Q: What does r2SCAN give for Au2BiPd in Pmmn?
A: The elastic tensor component C11 is 158 GPa, the elastic tensor component C12 is 103 GPa, the elastic tensor component C13 is 102 GPa, the elastic tensor component C22 is 171 GPa, the elastic tensor component C23 is 96.8 GPa and the elastic tensor component C33 is 103 GPa.

Task: estimate the r2SCAN result for AgBa2Ga2 in C2/m.
Answer: elastic tensor component C44 14.9 GPa, elastic tensor component C55 12.9 GPa, elastic tensor component C66 14.3 GPa, elastic tensor component C15 -7.2 GPa, elastic tensor component C25 -0.9 GPa and elastic tensor component C35 1.2 GPa

Q: What does r2SCAN give for HfNiPdRh in Pmmm?
A: The elastic tensor component C11 is 313 GPa, the elastic tensor component C12 is 174 GPa, the elastic tensor component C13 is 159 GPa, the elastic tensor component C22 is 301 GPa, the elastic tensor component C23 is 144 GPa and the elastic tensor component C33 is 293 GPa.

Q: What does r2SCAN give for FeSi2Ta2 in C2/m?
A: The elastic tensor component C46 is -0.7 GPa.

Q: What does r2SCAN give for AlCu in P4/nmm (remark: elastically unstable)?
A: The elastic tensor component C11 is 123 GPa, the elastic tensor component C12 is 134 GPa, the elastic tensor component C13 is 95.3 GPa, the elastic tensor component C33 is 242 GPa, the elastic tensor component C44 is 99.5 GPa and the elastic tensor component C66 is 78.6 GPa.

Q: What does r2SCAN give for CoGaLa in C2/m?
A: The elastic tensor component C46 is 7.0 GPa.

Q: What does r²SCAN+U give for O6TiV2 in C2/m?
A: The elastic tensor component C44 is 64.0 GPa, the elastic tensor component C55 is 32.4 GPa, the elastic tensor component C66 is 20.1 GPa, the elastic tensor component C15 is -14.8 GPa, the elastic tensor component C25 is 27.8 GPa and the elastic tensor component C35 is 23.8 GPa.

Q: What does r2SCAN give for Co5CuTi4 in P4/mmm?
A: The elastic tensor component C11 is 276 GPa, the elastic tensor component C12 is 115 GPa, the elastic tensor component C13 is 102 GPa, the elastic tensor component C33 is 286 GPa, the elastic tensor component C44 is 98.9 GPa and the elastic tensor component C66 is 112 GPa.

Task: estimate the r2SCAN result for Au4Pd in C2/m (remark: elastically unstable).
Answer: elastic tensor component C11 238 GPa, elastic tensor component C12 119 GPa, elastic tensor component C13 133 GPa, elastic tensor component C22 232 GPa, elastic tensor component C23 107 GPa and elastic tensor component C33 238 GPa

Task: estimate the r²SCAN+rVV10 result for Ag2HgSe3SnTe in Cm.
Answer: elastic tensor component C44 17.6 GPa, elastic tensor component C55 15.9 GPa, elastic tensor component C66 6.1 GPa, elastic tensor component C15 3.3 GPa, elastic tensor component C25 3.7 GPa and elastic tensor component C35 3.6 GPa

Task: estimate the r2SCAN result for AgNi2Sr2 in Immm.
Answer: elastic tensor component C44 21.7 GPa, elastic tensor component C55 21.7 GPa and elastic tensor component C66 37.5 GPa

Q: What does r²SCAN+rVV10 give for C13H8Cu2N3O4 in Cc?
A: The elastic tensor component C11 is 96.6 GPa, the elastic tensor component C12 is 26.0 GPa, the elastic tensor component C13 is 24.1 GPa, the elastic tensor component C22 is 79.8 GPa, the elastic tensor component C23 is 50.0 GPa and the elastic tensor component C33 is 43.5 GPa.

Q: What does r2SCAN give for As2BaPd2 in I4/mmm?
A: The elastic tensor component C11 is 127 GPa, the elastic tensor component C12 is 58.0 GPa, the elastic tensor component C13 is 61.1 GPa, the elastic tensor component C33 is 127 GPa, the elastic tensor component C44 is 42.7 GPa and the elastic tensor component C66 is 28.3 GPa.

Q: What does r²SCAN+rVV10 give for C22H28N6O8Zn in P-1?
A: The elastic tensor component C44 is 5.1 GPa, the elastic tensor component C55 is 23.3 GPa, the elastic tensor component C66 is 10.6 GPa, the elastic tensor component C14 is -0.3 GPa, the elastic tensor component C15 is 4.5 GPa and the elastic tensor component C16 is -9.8 GPa.

Task: estimate the r2SCAN result for Ca2In in P63/mmc.
Answer: elastic tensor component C11 59.0 GPa, elastic tensor component C12 31.0 GPa, elastic tensor component C13 11.3 GPa, elastic tensor component C33 55.4 GPa and elastic tensor component C44 10.5 GPa

Q: What does r2SCAN give for Co4FeIr in P4/mmm?
A: The elastic tensor component C11 is 307 GPa, the elastic tensor component C12 is 150 GPa, the elastic tensor component C13 is 183 GPa, the elastic tensor component C33 is 302 GPa, the elastic tensor component C44 is 160 GPa and the elastic tensor component C66 is 157 GPa.

Q: What does r²SCAN+rVV10 give for C4H4CuIN2S in P-1?
A: The elastic tensor component C11 is 18.5 GPa, the elastic tensor component C12 is 13.9 GPa, the elastic tensor component C13 is 11.5 GPa, the elastic tensor component C22 is 38.6 GPa, the elastic tensor component C23 is 18.4 GPa and the elastic tensor component C33 is 32.7 GPa.

Q: What does r2SCAN give for Ba5ClO12V3 in P63/m?
A: The elastic tensor component C11 is 92.6 GPa, the elastic tensor component C12 is 35.5 GPa, the elastic tensor component C13 is 44.7 GPa, the elastic tensor component C33 is 123 GPa and the elastic tensor component C44 is 29.0 GPa.

Task: estimate the r2SCAN result for CaMg5S6 in C2/m.
Answer: elastic tensor component C11 146 GPa, elastic tensor component C12 41.0 GPa, elastic tensor component C13 40.1 GPa, elastic tensor component C22 144 GPa, elastic tensor component C23 39.5 GPa and elastic tensor component C33 147 GPa

Q: What does r²SCAN+U give for CoO6Sr4 in R-3c?
A: The elastic tensor component C11 is 174 GPa, the elastic tensor component C12 is 66.0 GPa, the elastic tensor component C13 is 53.6 GPa, the elastic tensor component C33 is 225 GPa, the elastic tensor component C44 is 54.9 GPa and the elastic tensor component C14 is 0.4 GPa.

Task: estimate the r2SCAN result for MgSrZn2 in Pnma.
Answer: elastic tensor component C44 21.7 GPa, elastic tensor component C55 15.5 GPa and elastic tensor component C66 28.1 GPa

Q: What does r²SCAN+U+rVV10 give for MnMoO6Te in P21212?
A: The elastic tensor component C11 is 153 GPa, the elastic tensor component C12 is 75.4 GPa, the elastic tensor component C13 is 37.0 GPa, the elastic tensor component C22 is 148 GPa, the elastic tensor component C23 is 20.1 GPa and the elastic tensor component C33 is 86.8 GPa.

Q: What does r2SCAN give for KNaV2O6 in C2/c?
A: The elastic tensor component C44 is 16.7 GPa, the elastic tensor component C55 is 19.3 GPa, the elastic tensor component C66 is 28.0 GPa, the elastic tensor component C15 is 0.1 GPa, the elastic tensor component C25 is -2.3 GPa and the elastic tensor component C35 is 7.0 GPa.

Q: What does r2SCAN give for fluorite-type H2Ho?
A: The elastic tensor component C11 is 146 GPa, the elastic tensor component C12 is 63.6 GPa and the elastic tensor component C44 is 79.4 GPa.